Simulation summary

1. Sr3CaZr4N8 [C2/m]: r2SCAN meta-GGA (remark: doubtful: the cell and its end members may not have kept one structure) energy of mixing from CaZrN2 and SrZrN2 in the Imma structure 36.33 meV/atom
2. SrCa3Zr4N8 [C2/m, No. 12]: DFT (PBEsol) (remark: doubtful: the cell and its end members may not have kept one structure) energy of mixing from CaZrN2 and SrZrN2 in the Imma structure 28.68 meV/atom